- the aqueous cleavage of the Si-C bond of Si(OH)3-C6H5 (a cluster model of a low-k film, as made or after a plasma) by acid hydrolysis with H3O⁺, 3 further explicit waters, etchant at 1 mol/L, direct path with no adduct: ωB97M-V/SMD//B3LYP-D4 (remark: this method missed its lab check; probably too high, as the hydronium must stay beside the bond) Gibbs energy barrier at 25 °C (largest rise from the reactants or any minimum reached first) 129.8 kJ/mol, log10 of the Eyring rate per bond in s⁻¹ (25 °C, 1 mol/L of etchant) -10.0, log10 of the second-order Eyring rate constant per bond in L mol⁻¹ s⁻¹ (25 °C, dilute limit) -10.0